Computed values

Calculations on Ba2PbPaS6 [P21/c] with r²SCAN+rVV10 yield an electrons per atom (filled shells, Pa 5f) of 1.7, a band centre from the Fermi level (filled shells, Pa 5f) of -1.45 eV, an electrons per atom (filled shells, S 3p) of 4.8 and a band centre from the Fermi level (filled shells, S 3p) of -1.91 eV.

With DFT (r2SCAN), we obtain for CaPdIn5 [P4/mmm] an electrons per atom (filled shells, Pd 4d) of 9.3, a band centre from the Fermi level (filled shells, Pd 4d) of -3.61 eV, an electrons per atom (filled shells, In 5s) of 1.2, a band centre from the Fermi level (filled shells, In 5s) of -5.49 eV, an electrons per atom (filled shells, In 5p) of 2.1 and a band centre from the Fermi level (filled shells, In 5p) of -3.11 eV.

With DFT (r2SCAN), we obtain for PtCu6Au5 [Immm] an electrons per atom (filled shells, Pt 5d) of 9.3, a band centre from the Fermi level (filled shells, Pt 5d) of -3.03 eV, an electrons per atom (filled shells, Cu 3d) of 9.8, a band centre from the Fermi level (filled shells, Cu 3d) of -2.47 eV, an electrons per atom (filled shells, Au 5d) of 9.7 and a band centre from the Fermi level (filled shells, Au 5d) of -4.94 eV.

Calculations on CaLaCuGe [F-43m] with DFT (r2SCAN) yield an electrons per atom (filled shells, Ge 4s) of 1.5, a band centre from the Fermi level (filled shells, Ge 4s) of -8.27 eV, an electrons per atom (filled shells, Ge 4p) of 3.4 and a band centre from the Fermi level (filled shells, Ge 4p) of -1.99 eV.

With DFT (r2SCAN), we obtain for MgAg6Ga [P4/mmm] an electrons per atom (filled shells, Ag 4d) of 9.8, a band centre from the Fermi level (filled shells, Ag 4d) of -5.13 eV, an electrons per atom (filled shells, Ga 4s) of 1.5, a band centre from the Fermi level (filled shells, Ga 4s) of -6.40 eV, an electrons per atom (filled shells, Ga 4p) of 2.8 and a band centre from the Fermi level (filled shells, Ga 4p) of -3.20 eV.

With r²SCAN+rVV10, we obtain for C3H8ClNO2 [P21/c] an electrons per atom (filled shells, N 2p) of 3.9, a band centre from the valence band top (filled shells, N 2p) of -7.17 eV, an electrons per atom (filled shells, Cl 3p) of 5.7 and a band centre from the valence band top (filled shells, Cl 3p) of -0.44 eV.

With DFT (r2SCAN), we obtain for Y2NiAl3 [P63/mmc] an electrons per atom (filled shells, Y 4d) of 2.2, a band centre from the Fermi level (filled shells, Y 4d) of -2.08 eV, an electrons per atom (filled shells, Ni 3d) of 8.9, a band centre from the Fermi level (filled shells, Ni 3d) of -1.89 eV, an electrons per atom (filled shells, Al 3p) of 2.4 and a band centre from the Fermi level (filled shells, Al 3p) of -2.94 eV.

Calculations on YCu3S3 [P-31m] with DFT (r2SCAN) yield an electrons per atom (filled shells, Y 4d) of 2.0, an electrons per atom (filled shells, Cu 3d) of 9.7, a band centre from the valence band top (filled shells, Cu 3d) of -2.35 eV, an electrons per atom (filled shells, S 3p) of 4.9 and a band centre from the valence band top (filled shells, S 3p) of -4.35 eV.

With DFT (r2SCAN), we obtain for BaSrTaN3 [C2/c] an electrons per atom (filled shells, Ba 5p) of 5.9, a band centre from the valence band top (filled shells, Ba 5p) of -13.12 eV, an electrons per atom (filled shells, Ta 5d) of 2.8, a band centre from the valence band top (filled shells, Ta 5d) of -3.26 eV, an electrons per atom (filled shells, N 2p) of 4.4 and a band centre from the valence band top (filled shells, N 2p) of -2.22 eV.

Calculations on YCrF5 [P21/c] with r²SCAN+U yield an electrons per atom (filled shells, Y 4d) of 0.9, a band centre from the valence band top (filled shells, Y 4d) of -5.95 eV, an electrons per atom (filled shells, Cr 3d) of 4.3, a band centre from the valence band top (filled shells, Cr 3d) of -1.14 eV, an electrons per atom (filled shells, F 2p) of 5.6 and a band centre from the valence band top (filled shells, F 2p) of -5.35 eV.

With DFT (r2SCAN), we obtain for Ca2PdZn5 [Cmcm] an electrons per atom (filled shells, Pd 4d) of 9.7, a band centre from the Fermi level (filled shells, Pd 4d) of -2.84 eV, an electrons per atom (filled shells, Zn 3d) of 10 and a band centre from the Fermi level (filled shells, Zn 3d) of -7.47 eV.

Calculations on SrVO3 [I4/mcm] with r²SCAN+U yield an electrons per atom (filled shells, V 3d) of 3.0, a band centre from the valence band top (filled shells, V 3d) of -3.76 eV, an electrons per atom (filled shells, O 2p) of 5.1 and a band centre from the valence band top (filled shells, O 2p) of -3.62 eV.

With DFT (r2SCAN), we obtain for ScRuH [Pmma] an electrons per atom (filled shells, Sc 3d) of 1.8, a band centre from the Fermi level (filled shells, Sc 3d) of -2.47 eV, an electrons per atom (filled shells, Ru 4d) of 7.5, a band centre from the Fermi level (filled shells, Ru 4d) of -2.44 eV, an electrons per atom (filled shells, H 1s) of 1.1 and a band centre from the Fermi level (filled shells, H 1s) of -7.35 eV.

With DFT (r2SCAN), we obtain for LaCeMn2Sb2O2 [P4mm] an electrons per atom (filled shells, La 5d) of 1.4, a band centre from the valence band top (filled shells, La 5d) of -4.59 eV, an electrons per atom (filled shells, La 4f) of 0.2, a band centre from the valence band top (filled shells, La 4f) of -3.71 eV, an electrons per atom (filled shells, Ce 5d) of 1.4 and a band centre from the valence band top (filled shells, Ce 5d) of -4.60 eV.

With r²SCAN+rVV10, we obtain for Cs2RbAcBr6 [P21/c] an electrons per atom (filled shells, Cs 5p) of 6.0, a band centre from the valence band top (filled shells, Cs 5p) of -6.17 eV, an electrons per atom (filled shells, Rb 4p) of 6.0, a band centre from the valence band top (filled shells, Rb 4p) of -8.63 eV, an electrons per atom (filled shells, Ac 6d) of 1.7 and an electrons per atom (filled shells, Ac 5f) of 0.4.

With DFT (r2SCAN), we obtain for La2Pd9In [Cmmm] an electrons per atom (filled shells, La 5d) of 1.8, a band centre from the Fermi level (filled shells, La 5d) of -2.74 eV, an electrons per atom (filled shells, La 4f) of 0.2, a band centre from the Fermi level (filled shells, La 4f) of -2.13 eV, an electrons per atom (filled shells, Pd 4d) of 9.3 and a band centre from the Fermi level (filled shells, Pd 4d) of -2.67 eV.